First-principles data

When the (10-11) surface plane of Ba2N (dibarium nitride) in R-3m, No. 166 (16.8 Å film) is calculated with r2SCAN+D3(BJ), the work function is 2.0 eV.
We ran SCAN+rVV10 on the CrB-type vanadium monoboride(100) surface (6.0 Å film) and found that its work function is 4.3 eV.